DFT results

TaF5 (C2/m) / optB88-vdW//rev-vdW-DF2 (remark: not checked against measurements; has imaginary modes) / enthalpy of formation at 298 K from solid Ta and F$_{2}$ gas at 1 bar (harmonic approximation) -3.362 eV per atom
ScF$_{2}$(H$_{2}$O)–OSc(OH)$_{2}$(H$_{2}$O) + H2O (aqueous Sc–O cleavage, Sc$_{2}$O$_{3}$ cluster model), hydrolysis in pure H₂O, 3 explicit waters in addition to the reactants / PBE0-D3(BJ)/SMD//B3LYP-D4 (remark: this method missed its lab check; the metal has fewer neighbors than in many solids, so may react far more easily than its film; the metal may hold too few waters; ωB97M-V's barriers on metals are below measured ones; forms with a further bridge, which can be much lower, were left out) / overall free-energy barrier ΔG‡ (25 °C, largest climb from the reactants or any earlier minimum) 46.3 kJ mol⁻¹ / log10 k (Eyring, per bond, k in s⁻¹, 25 °C, pure water) 4.7
elementary step *SiOC(CH$_{3}$)(CHC(CH$_{3}$)(O)) → *acac + *Si over Mo(321), acac: acetylacetonate / harmonic transition-state theory on optB88-vdW//rev-vdW-DF2 (remark: the same calculation in rev-vdW-DF2 missed its lab check on barriers) / log10 of the forward rate constant in s⁻¹ at 200 °C 12.5 / log10 of the forward rate constant in s⁻¹ at 300 °C 12.5 / log10 of the forward rate constant in s⁻¹ at 400 °C 12.5 / log10 of the reverse rate constant in s⁻¹ at 300 °C, per site at unit coverages 6.8
gaseous Ir(C5Me5)(CO), name: carbonyl(pentamethylcyclopentadienyl)iridium / B2GP-PLYP-D3(BJ)//ωB97X-D3(BJ) (remark: not checked against measurements) / anion vertical electron detachment energy (VEDE) 1.69 eV
amorphous In-Ga-Zn oxide (In:Ga:Zn = 2:2:1), Zn atom (bonded to 4 O at 1.89 to 2.16 Å), defect-free, quenched sample 6 / LAK on r2SCAN geometries (remark: such values missed their lab check; a learned potential made the glass) / ⁶⁷Zn quadrupole coupling C_Q (eQV_zz/h) 29.7 MHz
N_O in amorphous Ga-Zn oxide (Ga:Zn = 1:2), O site originally coordinated by two Ga (1.86, 1.87 Å) and one Zn (2.00 Å), Fermi level at the CBM, referenced to ½N$_{2}$ and ½O$_{2}$ / HSE06 hybrid DFT (remark: a learned potential made the glass; not checked against measurements, and a related check on crystals missed; a single hole may be bound too weakly; one site in one model) / formation energy of the defect in the 0 charge state 4.51 eV
Sr2PbGe2 (Cmmm), r2SCAN structure, axes a < c < b / r2SCAN + Boltzmann transport with a constant mean free path (remark: this method missed its lab check; a component's sign depends on the scattering that is assumed) / weak-field ordinary Hall coefficient at 295 K with the magnetic field along the a axis 3.60 ×10⁻¹⁰ m³/C / ordinary Hall coefficient R$_{0}$ at 295 K in a weak field parallel to b (negative for electron-like carriers) 0.546 ×10⁻¹⁰ m³/C / 295 K low-field ordinary Hall coefficient (B along c, electrons negative, holes positive) 5.83 ×10⁻¹⁰ m³/C / direction-averaged ordinary low-field Hall coefficient R$_{H}$ at 295 K (negative for electrons) 3.33 ×10⁻¹⁰ m³/C
InGaZnO$_{4}$ in the amorphous state, O atom (bonded to 1 In and 3 Zn; 3.30 Å from the defect) at interstitial H (charge -1; as a hydroxyl; nearest metals Zn at 2.4 Å, Zn at 2.6 Å, In at 2.8 Å, In at 2.8 Å and In at 2.9 Å) / r2SCAN meta-GGA (remark: such values missed their lab check; a learned potential made the glass; it may ionize in a larger cell; metals trap two of the electrons, and in HSE06 such forms are almost never as stable as charge +1) / electric quadrupole coupling constant C_Q of the O-17 nucleus -1.56 MHz / quadrupole asymmetry parameter η 0.71
bare TiN(100), reaction MoO2Cl2 → MoO2Cl* + Cl* at a full inhibitor layer of ethanethiol (bound by EtSH → C2H5S* + ½ H2; 5.0 per nm²), less one molecule per cell,, 1.78 nm² cell / r2SCAN+rVV10 (remark: not checked against measurements; from a constrained structure, not a true saddle; the inhibitors move aside, over an unknown barrier) / transition-state energy relative to the separated reactants -2.35 eV / ΔE$_{TS}$ = E$_{TS}$(with inhibitor) − E$_{TS}$(without inhibitor), best site on each surface 1.60 eV
Al(CH$_{3}$CH(CH$_{2}$)CH$_{3}$)3Cl* + Rh(PF$_{3}$)$_{2}$* → Al(CH$_{3}$CH(CH$_{2}$)CH$_{3}$)2Cl* + Rh(CH$_{3}$CH(CH$_{2}$)CH$_{3}$)(PF$_{3}$)$_{2}$* on the Al/Rh-terminated RhAl(110) surface / harmonic transition-state theory on RPBE//rev-vdW-DF2 (remark: an adsorbate has partly split) / log10 of the reverse rate constant in s⁻¹ at 300 °C, per site at unit coverages -0.9
vanadium on W's site beside a vacancy of S in free-standing monolayer 2H-WS$_{2}$ / r2SCAN+rVV10 (remark: not checked against measurements) / complex binding energy (neutral defects, positive if bound) 0.12 eV
Ge(110):H, reaction Ge2H6(g) + H* → GeH3* + GeH4(g) (exchange with a surface group; the molecule's Ge atom gives one of its own H atoms to the leaving group, and takes the surface's) at a surface Ge atom, 1.36 nm² surface cell / HSE06-D3(BJ)//r2SCAN+rVV10 (remark: not checked against measurements) / barrier height referenced to the adsorbed state 1.56 eV / transition-state energy relative to the separated reactants 1.19 eV / E$_{b}$,rev referenced to the adsorbed products 1.75 eV / overall energy barrier including desorption (largest rise from any state to a later one) 1.56 eV
bare Rh(111), O atom (in CO; bonded to C) of reacted Co(CO)3(NO) (split into C2CoNO3 (on Rh) and CO (on Rh)), coverage 1.01 per nm² / r2SCAN on r2SCAN+rVV10 geometries (remark: other products may be lower) / ground-state q$_{Bader}$(O) -1.08 e / Bader charge of O with the core hole (hole charge included) -0.72 e / core-hole-induced increase in the adsorbate's Bader electron count (overestimates CT) 0.90
gaseous Mo(OEt)⁻, quintet, anion of: ethoxomolybdenum / PBE0-D3(BJ)//ωB97X-D3(BJ) / septet electronic energy relative to the quintet 0.03 eV
gas-phase dissociative electron attachment e⁻ + SiMe2(CF3) → SiMe(CF3) + CH3⁻ / r2SCAN-D4//ωB97X-D3(BJ) (remark: not checked against measurements) / E$_{th}$ (thermochemical, 0 K) 2.97 eV
SiC (P63mc), interstitial He at the single Shockley stacking fault (3,1) on (0001), 4H polytype, Zhdanov numbers counted towards the Si face, charge 0, relative to its lowest site in the bulk / HSE06 on r2SCAN geometries (VASP) (remark: not checked against measurements) / relative energy of the site coordinated by 4 Si, 0.3 Å from the fault centre towards the anion-terminated face 0.575 eV / site energy E$_{site}$ for a position adjacent to 3 Si and 3 C, offset 2.4 Å from the middle of the fault toward the cation-polar face -0.007 eV